{"formula": "Ni4Pd2In2N", "sg": "I4/mmm", "case": "(100) surface, no spin", "xc": "r2SCAN", "surface formation energy [J/m^2]": 1.37}
{"formula": "titanite-type CaSi2O5", "sg": "C2/c, no. 15", "case": "(100) surface", "xc": "r2SCAN", "surface formation energy [J/m^2]": 0.58}
{"formula": "La4Si4O13", "sg": "P-1", "case": "(100) surface", "xc": "r2SCAN", "surface formation energy [J/m^2]": 0.84}
{"formula": "Li4Ta3NbO12", "sg": "R3", "case": "(10-14) surface", "xc": "r2SCAN", "surface formation energy [J/m^2]": 1.02}
{"formula": "Ag2 Ga3 Mg2 Na1 S8", "sg": "P2, no. 3", "case": "(101) surface", "xc": "r2SCAN", "surface formation energy [J/m^2]": 0.50}
{"formula": "double perovskite Ca2GaTaO6", "case": "(110) surface", "xc": "r2SCAN", "surface formation energy [J/m^2]": 1.41}
{"formula": "Al3O4(OH)", "sg": "C2", "case": "(31-1) surface", "xc": "r2SCAN", "surface formation energy [J/m^2]": 1.75}
{"formula": "Al1 N5 Nb4", "sg": "P63/mmc, no. 194", "case": "(10-11) surface", "xc": "r2SCAN", "surface formation energy [J/m^2]": 2.78}
{"formula": "Rb5SiO4(OH)", "sg": "C2/m", "case": "(111) surface", "xc": "r2SCAN", "surface formation energy [J/m^2]": 0.33}
{"formula": "Hf2 O10 Pb3", "sg": "Pca21, no. 29", "case": "(130) surface", "xc": "r2SCAN", "surface formation energy [J/m^2]": 1.28}
{"formula": "Ag2 Be1 Si1 Te4", "sg": "I-4, no. 82", "case": "(110) surface", "xc": "r2SCAN", "surface formation energy [J/m^2]": 0.42}
{"formula": "Ba2 O6 Te1 Ti1", "sg": "R3, no. 146", "case": "(11-20) surface", "xc": "r2SCAN", "surface formation energy [J/m^2]": 0.53}
{"formula": "Zr2Al5Ge", "sg": "Cmmm", "case": "(111) surface", "xc": "r2SCAN", "surface formation energy [J/m^2]": 1.54}
{"formula": "Ca2 K1 O10 Ta3", "sg": "P21/m, no. 11", "case": "(001) surface", "xc": "r2SCAN", "surface formation energy [J/m^2]": 0.31}
{"formula": "Ti4SiN3", "sg": "P63/mmc", "case": "(20-23) surface", "xc": "r2SCAN", "surface formation energy [J/m^2]": 1.98}
{"formula": "As1 B5 P4", "sg": "C2221, no. 20", "case": "(310) surface", "xc": "r2SCAN+rVV10", "surface formation energy [J/m^2]": 2.42}